{"compound": "the gas-phase dissociative ionization e⁻ + MoHCl4 → MoCl4⁺ + H + 2 e⁻", "method": "ωB97M-V//ωB97X-D3(BJ)", "remark": "not checked against measurements", "thermochemical threshold energy at 0 K [eV]": 10.21}